- adsorbed gold cluster of 2 atoms on single-layer MoS2, no reaction with the surface: rev-vdW-DF2 (remark: the same calculation in r2SCAN+rVV10 missed its lab check) energy of the heaped or upright form less the flat-lying form -0.42 eV
- supported Zn_4 cluster on bare TiN(111), Ti-terminated, no reaction with the surface: DFT-PBEsol (remark: the same calculation in r2SCAN+rVV10 missed its lab check; a larger cell may hold a lower, longer shape; the program warned about an electronic state; the slab's magnetism may be an artefact) energy of the heaped or upright form less the flat-lying form 1.02 eV